First-principles data

C in Fd$\bar{3}$m, substitutional zirconium atom ($\mathrm{Zr_{C}}$), lowest-energy configuration for each charge state
functional: HSE06
lowest principal value of the elastic dipole tensor for q = -1, E$_F$ = E$_{VBM}$ (positive = expansive): 44.5 eV
intermediate principal value of the force dipole tensor (elastic dipole, positive for dilation of the crystal) in the -1 charge state, E$_F$ at the valence band top: 44.5 eV
largest elastic dipole eigenvalue at charge -1, Fermi energy at the valence-band maximum (positive if the lattice expands): 54.8 eV

amorphous 1:1:4 indium-gallium-zinc oxide, Zn atom (bonded to 4 O at 1.91 to 2.09 Å), undefected host, quenched structure no. 5
functional: r2SCAN with semicore states
remark: such values missed their lab check; a learned potential made the glass
zinc-67 quadrupolar coupling C_Q: 48.1 MHz

antipolar orthorhombic (Pbca) Hf0.5Zr0.5O2 with uncompensated vacancies on 3.12% of the O sites, clamped to the polar phase's (111) plane at +2% biaxial strain, in its own lowest orientation, one quasi-random Hf16Zr16O62 cell
functional: r2SCAN+rVV10
remark: not checked against measurements
film energy relative to the polar orthorhombic phase (Pca2_1) film: -9.8 meV per formula unit

amorphous 2:3:1 indium-gallium-zinc oxide, Zn atom (bonded to 4 O; 2.93 Å from the defect) at an O vacancy holding one H (charge -1; as H on metal; the missing O was bonded to 3 In; nearest metals In at 1.8 Å, In at 2.3 Å, In at 2.5 Å, Zn at 2.9 Å and Ga at 3.0 Å)
functional: LAK on r2SCAN geometries
remark: such values missed their lab check; a learned potential made the glass; metals trap two of the electrons, and in HSE06 such forms are almost never as stable as charge +1
zinc-67 quadrupolar coupling C_Q: 29.6 MHz

gas-phase oxidative addition Rh(C$_2$H$_4$)$_2$(acac) + CH$_3$CH$_2$I → Rh(C$_2$H$_4$)$_2$(C$_2$H$_5$)(acac)I, acac: acetylacetonate
functional: transition-state theory with Eckart tunneling on ωB97M-V//ωB97X-D3(BJ)
remark: this method missed its lab check on rates; may be far slower at low pressure; backside and radical paths weren't searched
log₁₀ of the second-order rate constant (cm³ molecule⁻¹ s⁻¹) in the infinite-pressure limit at 100 °C: -35.9
log₁₀ of the second-order rate constant (cm³ molecule⁻¹ s⁻¹) in the infinite-pressure limit at 200 °C: -31.5
log₁₀ of the second-order rate constant (cm³ molecule⁻¹ s⁻¹) in the infinite-pressure limit at 300 °C: -28.6
log₁₀ of the second-order rate constant (cm³ molecule⁻¹ s⁻¹) in the infinite-pressure limit at 400 °C: -26.6

O vacancy with 2 N in place of 2 O beside it near the interface of orthorhombic Hf0.5Zr0.5O2(100) on amorphous Al2O3, distance from interface 1 into the amorphous Al$_2$O$_3$: 0.0 Å
functional: TASK
remark: one site in one model; shallow levels aren't counted; involves a charge at which two N have bonded as N2 or its anion; the defect moves or rebonds away from this site; a nearby site is lower; a lower state of another sort isn't counted; includes a wider rearrangement of the stack; its depth differs with its charge
favoured charge state with the Fermi level at the valence band edge of orthorhombic Hf$_{0.5}$Zr$_{0.5}$O$_2$: 6 e
preferred charge state with E$_F$ at the bottom of the conduction band of orthorhombic Hf$_{0.5}$Zr$_{0.5}$O$_2$: -2 e

surface reaction Al(C$_2$H$_5$)$_2$* + ZrCl$_4$* → Al(C$_2$H$_5$)$_2$Cl* + ZrCl$_3$* on Al-terminated D0_23-ZrAl$_3$(110)
functional: harmonic transition-state theory on RPBE//rev-vdW-DF2
remark: a reactant or product has no intact minimum
300 °C reverse rate constant per site at unit coverages, log10(k/s⁻¹): 11.3

ZrB2 in P6/mmm, cleavage on the (11-20) plane, AlB2-type structure, with a stepped cut in a cell of 5.49 × 7.10 Å
functional: RPBE on rescaled r2SCAN geometries
remark: not checked against measurements
relaxed work of separation W$_{sep}$ for the lowest-energy structure found with r2SCAN (both surfaces combined): 6.01 J/m²

amorphous GaZnO_x (Ga/Zn = 1/1), Zn atom (bonded to 4 O at 1.88 to 2.07 Å), undefected host, quenched structure no. 8
functional: LAK on r2SCAN geometries
remark: such values missed their lab check; a learned potential made the glass
zinc-67 quadrupolar coupling C_Q: 25.6 MHz

4H-SiC in P63mc, vanadium (V, which isn't a vacancy) on Si's site next to a vacancy of Si, on the hexagonal site of Si and the quasi-cubic site of Si, net spin 1 μB at charge -2 and 0 μB at charge -3
functional: HISS
remark: the spin is unsure; may be a broken-symmetry spin state
generalized coordinate change ΔQ, charge states -2/-3: 0.81 amu^½ Å
maximum atomic displacement between charge states -2 and -3: 0.08 Å

amorphous InGaZnO4 with 6.9 OH per nm², band of the rock of CH3 bonded to Si (the higher in wavenumber of 2 such; 2 modes per cell) at the reacting site after the step O-H* + O-SiMe2(NMe2)* → (O)2SiMe2* + HNMe2 (earlier: SiMe2(NMe2)2 binds at O-H and loses NMe2 as HNMe2), 1.2 nm² cell
functional: r2SCAN+rVV10
remark: one small patch, and a learned potential made the glass; the product may have lower forms
contribution of the assigned motion to the band: 79 %

uncovered (0001) face of cobalt, surface Co atom (bonded to 9 Co, and to F of the adsorbate; level with the adsorbate-free surface's top heavy atom; one of 7 alike) beside the adsorbed product of the step WF6 → WF5* + F*, adsorbed at an areal density of 1.19/nm²
functional: PBEsol ΔSCF on r2SCAN+rVV10 geometries
remark: its lab check passed, but had no case like this; its calibration, in a metal, may not carry over; the product may have lower forms; about the mean of a spin-split line
binding energy of the Co 2p3/2 photoemission line (zero at the Fermi level, calibrated using one measured line): 778.15 eV